First-principles data

| crystal | symmetry | case | method | remark | a_iso(¹⁷O) [MHz] | ¹⁷O anisotropic HFCC A_aniso (A∥ = A_iso + 2A_aniso) [MHz] | oxygen-17 quadrupole coupling constant (QCC) [MHz] | Voronoi spin population of the atom [electrons] |
|---|---|---|---|---|---|---|---|---|
| m-HfO₂ | - | complex formed by Hf-site Y and Hf-site In, charge -1, spin 1/2, about C1 symmetry, nucleus: O with 4 Hf at 2.14 to 2.26 Å, 2.69 Å from the atom with the most spin | DD-PBE0 on HSE06 geometries | this charge is never the stable one | -4.23 | -4.91 | 0.69 | 0.025 |
| monoclinic ZrO₂ | - | complex formed by Zr-site Hf and Zr-site Ge, charge -1, spin 1/2, about C1 symmetry, nucleus: O with 1 Ge at 1.84 Å and 2 Zr at 2.10 to 2.18 Å, 1.84 Å from the atom with the most spin | DD-PBE0 on HSE06 geometries | this charge is never the stable one | -62.8 | -13.1 | -4.63 | 0.080 |
| alpha-Al₂O₃ | R3̄c | Al-site Cr, charge +2, spin 1/2, about C1 symmetry, nucleus: O with 3 Al at 1.88 to 2.02 Å and 1 Cr at 1.94 Å, 1.94 Å from the atom with the most spin | DD-PBE0 on HSE06 geometries | - | 2.19 | 3.76 | -3.62 | -0.009 |